Simulation summary

| Compound | Case | Functional | Remark | hop length d over the migration barrier [Å] | Largest net atomic displacement in the glass network on barrier crossing [Å] | Barrier height of that single hop above the higher of its two minima, at coarser numerical settings [eV] | Single-hop migration barrier from the deeper site (coarser settings) [eV] |
|---|---|---|---|---|---|---|---|
| GeSe2 glass | one He atom, at one cell's bottleneck, centred 2.21 Å from the nearest atom of the undisturbed glass, closest contact He to Se 2.81 Å | r2SCAN+rVV10 | a learned potential made the glass | 4.3 | 0.4 | 0.19 | 0.25 |